First-principles data

Calculations on rhombohedral Ta9 Te4 in R-3m with r2SCAN+rVV10 yield an E_form of 0.0 eV atom⁻¹.
With PBE, we obtain for tetragonal Rh1 Ru1 Sb2 Ta2 in I-42d an E_form of -0.3 eV atom⁻¹.
With r2SCAN+rVV10, we obtain for Tl2HgBr4 in P21 an E_form of -0.8 eV atom⁻¹.
With r2SCAN+D4, we obtain for Hg2AuSe2F in C2/m an E_form of -0.5 eV atom⁻¹.
Calculations on hexagonal Al3 Ni2 Pa1 in P6/mmm with r2SCAN yield an E_form of -0.6 eV atom⁻¹.
With r2SCAN, we obtain for triclinic Co1 Cr1 Ge2 H2 O8 in P1 an E_form of -1.6 eV atom⁻¹.
Experiment gives CoF3 (R-3c) a formation enthalpy of -790 kJ/mol (298 K). With r2SCANh, we obtain for tetragonal cobaltic fluoride in P42/mnm an E_form of -2.3 eV atom⁻¹.
Measurements on SrCO3 (Pnma) find a formation enthalpy of -1218.4 kJ/mol (298 K). With r2SCAN, we obtain for orthorhombic strontium carbonate in P212121 an E_form of -2.4 eV atom⁻¹.
Calculations on rhombohedral Cr1 Fe1 Mn1 O6 Tc1 in R3 with r2SCAN+U yield an E_form of -1.9 eV atom⁻¹.
With r2SCAN, we obtain for Ca2FePdO4 in I4/mmm an E_form of -2.1 eV atom⁻¹.
With r2SCAN, we obtain for monoclinic La1 Rb2 S4 Sb1 in Cm an E_form of -1.5 eV atom⁻¹.
With r2SCAN+rVV10, we obtain for trigonal As1 Hg1 O3 in P-31m an E_form of -1.1 eV atom⁻¹.